Computed values

Task: estimate the DFT-HSE06 result for the (111) surface of K2PtCl6-type K2TiCl6 (thickness t = 5.6 Å).
Answer: ⟨d_NN⟩ 2.544 Å, slab thickness between the outermost nuclei 2.708 Å and smallest interatomic separation 2.342 Å

Task: estimate the DFT-PBEsol result for Ba2MnO4 (I4/mmm, #139) (remark: not the ground state).
Answer: mean density of states in a window of roughly ±0.4 eV centred on E_F 0.227 states/eV per atom, spin polarisation near the Fermi level 93.65 % and highest spin magnetic moment among all atomic sites 2.476 μB

Task: estimate the DFT-HSE06 result for a neutral vacancy on the tin sublattice in TlSnCl3 (R-3, #148) (simulation box of 30 atoms).
Answer: theoretical width of the largest electronic gap close to E_F 2.790 eV and theoretical E_gap (HOMO-LUMO) 2.790 eV

Q: What does DFT-HSE06 give for the (100) surface of Cs2PtH4 (P42/mnm, #136) (thickness t = 15.2 Å)?
A: The slab thickness between the outermost nuclei is 14.44 Å and the smallest interatomic separation is 1.639 Å.

Q: What does B3LYP give for a neutral aluminum-on-gallium antisite (next to 1 As and 3 P) in Ga3Al5P4As4 (R3m, #160) (simulation box of 48 atoms)?
A: The theoretical width of the largest electronic gap close to E_F is 2.322 eV and the theoretical E_gap (HOMO-LUMO) is 2.322 eV.

Task: estimate the SevenNet-l3i5 (machine-learned potential) result for an iron-on-manganese substitution in TiMn2 (Fd-3m, #227) (1 in every 16 substituted).
Answer: substitution energy E_sub -0.01 eV

Task: estimate the HISS result for the (100) surface of Cd2Zn3S5 (C2, #5) (thickness t = 4.4 Å).
Answer: E_vac − E_CBM 4.23 eV

Task: estimate the DFT-PBEsol result for the (110) surface of TaCuZn2 (P4mm, #99) (thickness t = 4.0 Å).
Answer: mean density of states in a window of roughly ±0.2 eV centred on E_F 0.690 states/eV per atom

Task: estimate the DFT-HSE06 result for a neutral Al vacancy (site 6 of 6) in Al6BP7 (R3m) (56-atom cell).
Answer: theoretical width of the largest electronic gap close to E_F 0.607 eV and theoretical E_gap (HOMO-LUMO) 0.000 eV

Task: estimate the DFT-PBEsol result for the (11-20) surface of GeHfO3 (R3m) (11.5 Å film).
Answer: E_vac − E_CBM 2.73 eV

Q: What does EAM (force field) give for the (100) surface of TiAu4 (I4/m, #87) (thickness t = 9.7 Å)?
A: The surface energy is 1.18 J/m².

Q: What does r²SCAN+D3(BJ)-ATM give for the (11-20) surface of InAl4AsSb4 (R3m, #160) (thickness t = 4.3 Å)?
A: The ionization energy is 5.40 eV.

Q: What does PET-OMat-S (machine-learned potential) give for CaIrCoSi2 (I-4m2)?
A: The mean atomic volume is 16.1 Å³ per atom.

Task: estimate the DFT-r2SCAN result for a slab model of the (110) surface of YMnAu4 (film thickness ~8 Å).
Answer: mean density of states in a window of roughly ±0.2 eV centred on E_F 0.453 states/eV per atom, spin polarisation near the Fermi level -28.83 % and highest spin magnetic moment among all atomic sites 4.458 μB

Task: estimate the N12 result for a molybdenum-on-niobium substitution in NbPd3Zn2 (P4/mmm, #123) (1 in every 4 substituted) (remark: doubtful: it includes the strain energy of another functional's geometry).
Answer: substitution energy E_sub 0.69 eV

Task: estimate the DFT-r2SCAN result for the (010) surface of SrYAuSe3 (P21/m, #11) (thickness t = 6.1 Å).
Answer: ionization energy 4.61 eV